{"formula": "Ge(110)/Os interface", "xc": "r2SCAN with HSE06 band edges", "Φ_Bn [eV]": 0.332, "Φ_Bp [eV]": 0.321, "experiment": "Os on Ge: Schottky barrier for electrons 0.4 eV (300 K, n-type, highest reported value)"}
{"formula": "LaAlO3(10−14)–Cr(110) interface", "xc": "r2SCAN+rVV10 with HSE06 band edges", "Φ_Bn [eV]": 1.05}
{"formula": "Fm-3m TiN(100)/P4_2/mnm RuIn3(001) interface", "xc": "r2SCAN+rVV10 with HSE06 band edges", "remark": "this method failed a lab check: a barrier's change between two metals on one substrate", "Φ_Bn [eV]": 0.363, "Φ_Bp [eV]": 0.196}
{"formula": "P6/mmm VB2(10-12) on Fm-3m MgO(100)", "xc": "r2SCAN+rVV10 with HSE06 band edges", "remark": "this method failed a lab check: a barrier's change between two metals on one substrate", "Φ_Bn [eV]": 2.93, "Φ_Bp [eV]": 3.76}
{"formula": "Pnma FeB(210) on Fm-3m NaCl(100)", "xc": "r2SCAN+rVV10 with HSE06 band edges", "remark": "this method failed a lab check: a barrier's change between two metals on one substrate", "Φ_Bn [eV]": 2.96, "Φ_Bp [eV]": 3.73}
{"formula": "P6_3/mmc Ru(10-10)/P4/nmm NaMgAs(001) interface", "xc": "r2SCAN+rVV10 with HSE06 band edges", "remark": "this method failed a lab check: a barrier's change between two metals on one substrate", "Φ_Bn [eV]": 0.0613, "Φ_Bp [eV]": 1.69}
{"formula": "P6_3/mmc Lu(10-10)/Pm-3m RbAu(110) interface", "xc": "r2SCAN+rVV10 with HSE06 band edges", "remark": "this method failed a lab check: a barrier's change between two metals on one substrate", "Φ_Bn [eV]": -0.229, "Φ_Bp [eV]": 0.410}
{"formula": "RuAl on GaAs(110)", "xc": "r2SCAN with HSE06 band edges", "remark": "this method failed a lab check: a barrier's change between two contacts on one III–V crystal; this method failed a lab check: a barrier's change between two nitrides or other such compounds on Si or Ge", "Φ_Bn [eV]": 0.913, "Φ_Bp [eV]": 0.312}
{"formula": "CaCO3(10−14)–Tl(0001) interface", "xc": "r2SCAN+rVV10 with HSE06 band edges", "Φ_Bn [eV]": 3.14}
{"formula": "R-3m MoB2(10-11)/R-3m CuInO2(01-12) interface", "xc": "r2SCAN+rVV10 with HSE06 band edges", "remark": "this method failed a lab check: a barrier's change between two metals on one substrate", "Φ_Bn [eV]": 0.371, "Φ_Bp [eV]": 1.32}
{"formula": "P-6m2 TaN(10-11)/Fm-3m LaN(100) interface", "xc": "r2SCAN+rVV10 with HSE06 band edges", "remark": "this method failed a lab check: a barrier's change between two metals on one substrate", "Φ_Bn [eV]": -0.660, "Φ_Bp [eV]": 1.30}
{"formula": "Fm-3m Pt(111)/P6_3/mmc MoS2(0001) interface", "xc": "r2SCAN+rVV10 with HSE06 band edges", "remark": "this method failed a lab check: a barrier's change between two metals on one substrate", "Φ_Bn [eV]": 0.836, "Φ_Bp [eV]": 0.610, "experiment": "Pt on MoS2: Schottky barrier for electrons 230 meV (from transistor contacts)"}
{"formula": "Im-3m Nb(110)/Fm-3m CaF2(111) interface", "xc": "r2SCAN+rVV10 with HSE06 band edges", "remark": "this method failed a lab check: a barrier's change between two metals on one substrate", "Φ_Bn [eV]": 2.68, "Φ_Bp [eV]": 6.81}
{"formula": "SiGe(110)/WGe2 interface", "xc": "r2SCAN with HSE06 band edges", "Φ_Bn [eV]": 0.727, "Φ_Bp [eV]": 0.308}
{"formula": "Fm-3m Al(111)/P4_2/mnm TiO2(100) interface", "xc": "r2SCAN+rVV10 with HSE06 band edges", "remark": "this method failed a lab check: a barrier's change between two metals on one substrate", "Φ_Bn [eV]": 0.467, "Φ_Bp [eV]": 2.91}
{"formula": "Ge(110)/Mo3Si interface", "xc": "r2SCAN with HSE06 band edges", "Φ_Bn [eV]": 0.457, "Φ_Bp [eV]": 0.196}
{"formula": "Fm-3m Cu(100) on Ia-3 Dy2O3(110)", "xc": "r2SCAN+rVV10 with HSE06 band edges", "remark": "this method failed a lab check: a barrier's change between two metals on one substrate; 4f levels left out", "Φ_Bn [eV]": 2.04, "Φ_Bp [eV]": 3.45}
{"formula": "Fm-3m Rh(110)/F-43m SiC(110) interface", "xc": "r2SCAN+rVV10 with HSE06 band edges", "remark": "this method failed a lab check: a barrier's change between two metals on one substrate", "Φ_Bn [eV]": 0.937, "Φ_Bp [eV]": 1.29}
{"formula": "P6_3/mmc Nb4AlC3(0001)/C2/c Bi2Se3O10(100) interface, coincidence cell 3", "xc": "r2SCAN+rVV10 with HSE06 band edges", "remark": "this method failed a lab check: a barrier's change between two metals on one substrate", "Φ_Bn [eV]": 1.53, "Φ_Bp [eV]": 3.17}
{"formula": "amorphous Al0.9Zn0.1O1.45/GaN heterojunction", "xc": "r2SCAN with hybrid band edges", "remark": "a learned potential made the glass; this method failed a lab check: barrier for electrons", "ΔE_c (Al0.9Zn0.1O1.45 minus GaN) [eV]": 2.26}
{"formula": "Pnma Co2Si(001)/Pna2_1 ZnCl2(110) interface", "xc": "r2SCAN+rVV10 with HSE06 band edges", "remark": "this method failed a lab check: a barrier's change between two metals on one substrate", "Φ_Bn [eV]": 2.35, "Φ_Bp [eV]": 3.22}
{"formula": "Li2O(110)–Pt(111) interface", "xc": "r2SCAN+rVV10 with HSE06 band edges", "Φ_Bn [eV]": 4.27}
{"formula": "Pm-3m MgAg(111) on R-3m KSmS2(0001)", "xc": "r2SCAN+rVV10 with HSE06 band edges", "remark": "this method failed a lab check: a barrier's change between two metals on one substrate; 4f levels left out", "Φ_Bn [eV]": 2.78, "Φ_Bp [eV]": 0.308}
{"formula": "P-3m1 PdTe2(0001)/Cmc2_1 Y3GaO6(110) interface", "xc": "r2SCAN+rVV10 with HSE06 band edges", "remark": "this method failed a lab check: a barrier's change between two metals on one substrate", "Φ_Bn [eV]": 3.53, "Φ_Bp [eV]": 1.91}
{"formula": "SrMoO4(112)–Ru(0001) interface", "xc": "r2SCAN+rVV10 with HSE06 band edges", "Φ_Bn [eV]": 1.00}
{"formula": "Fm-3m Cu(100)/R-3c InBO3(10-14) interface", "xc": "r2SCAN+rVV10 with HSE06 band edges", "remark": "this method failed a lab check: a barrier's change between two metals on one substrate", "Φ_Bn [eV]": 1.40, "Φ_Bp [eV]": 3.36}
{"formula": "P4/mbm Nb3Si2(100)/Pmn2_1 Cu2CdSiSe4(110) interface", "xc": "r2SCAN+rVV10 with HSE06 band edges", "remark": "this method failed a lab check: a barrier's change between two metals on one substrate", "Φ_Bn [eV]": 0.492, "Φ_Bp [eV]": 1.08}
{"formula": "P4_2/mnm MoO2(100)/P4/nmm PrOI(001) interface", "xc": "r2SCAN+rVV10 with HSE06 band edges", "remark": "this method failed a lab check: a barrier's change between two metals on one substrate; 4f levels left out", "Φ_Bn [eV]": 3.76, "Φ_Bp [eV]": 0.564}
{"formula": "Nb2O5(100)–W(110) interface", "xc": "r2SCAN+rVV10 with HSE06 band edges", "Φ_Bn [eV]": 0.910}
{"formula": "R-3m Sb(0001)/I4_1/amd ThSiO4(100) interface", "xc": "r2SCAN+rVV10 with HSE06 band edges", "remark": "this method failed a lab check: a barrier's change between two metals on one substrate", "Φ_Bn [eV]": 2.62, "Φ_Bp [eV]": 4.18}
{"formula": "I4/mmm Pt2Si(100)/C2/m AlNbO4(001) interface", "xc": "r2SCAN+rVV10 with HSE06 band edges", "remark": "this method failed a lab check: a barrier's change between two metals on one substrate", "Φ_Bn [eV]": 0.924, "Φ_Bp [eV]": 4.19}
{"formula": "P-6m2 MoP(0001)/Fm-3m SrF2(111) interface", "xc": "r2SCAN+rVV10 with HSE06 band edges", "remark": "this method failed a lab check: a barrier's change between two metals on one substrate", "Φ_Bn [eV]": 2.28, "Φ_Bp [eV]": 6.79}